DFT results

Formula  Symmetry  Functional  Result
CmBr3·6H2O  P2/c  r²SCAN+rVV10  mean Bader volume per curium atom 17.3 Å^3; average QTAIM atomic volume of O 17.5 Å^3; average QTAIM atomic volume of H 2.2 Å^3; average QTAIM atomic volume of Br 39.8 Å^3
monoclinic Tl3CeAc2Te6  C2/m  r²SCAN+rVV10  average QTAIM atomic volume of Tl 33.3 Å^3; average QTAIM atomic volume of Ce 23.3 Å^3; average QTAIM atomic volume of Ac 27.7 Å^3; average QTAIM atomic volume of Te 47.6 Å^3
monoclinic La6Ir3Ge  P2_1/m  r2SCAN  average QTAIM atomic volume of La 25.6 Å^3; average QTAIM atomic volume of Ir 35.2 Å^3; average QTAIM atomic volume of Ge 36.4 Å^3
tetragonal NbFe2Pt3  P4/mmm  r2SCAN  average QTAIM atomic volume of Nb 12.8 Å^3; average QTAIM atomic volume of Fe 10.3 Å^3; average QTAIM atomic volume of Pt 18.2 Å^3